{"compound": "the gas-phase reaction Mo(acac)3 → Mo(acac)2 + acac", "system": "acac: acetylacetonate", "method": "PBE0-D3(BJ)", "remark": "not checked against measurements", "heat of reaction, ΔH, at 298 K [kJ/mol]": 383.9, "Δ_rS(298 K, 1 bar) [J/(mol K)]": 223}
{"compound": "gamma-InSe", "space_group": "R3m", "system": "Mg_{i} defect, dopant-favourable growth limit, μ_Mg − μ_Mg(elemental) = -1.64 eV", "method": "r²SCAN+rVV10 with HSE06 band edges", "remark": "a lower state may be missing; not checked against measurements", "energy of formation for net charge +2 with the electron chemical potential at the VBM [eV]": -0.19, "defect formation enthalpy with the Fermi energy at midgap [eV]": 0.96}
{"compound": "gaseous RhS⁺", "system": "quintet, cation of: rhodium monosulfide", "method": "ωB97M-V//ωB97X-D3(BJ)", "remark": "the singlet is spin-contaminated, so the true gap may differ much", "ΔE_elec(singlet − quintet) [eV]": 0.42}
{"compound": "tetragonal BaAg2As2", "space_group": "I4/mmm", "system": "structure optimized with r2SCAN", "method": "HSE06 hybrid DFT", "ballistic-limit conductance per cross-sectional area, current crossing the (001) plane [×10¹⁵ S/m²]": 0.153, "ballistic-limit conductance per cross-sectional area, current crossing the (100) plane [×10¹⁵ S/m²]": 0.107, "ballistic-limit conductance per cross-sectional area, current crossing the (110) plane [×10¹⁵ S/m²]": 0.116, "ballistic-limit conductance per cross-sectional area, current crossing the (101) plane [×10¹⁵ S/m²]": 0.114, "ballistic-limit conductance per cross-sectional area, current crossing the (111) plane [×10¹⁵ S/m²]": 0.118}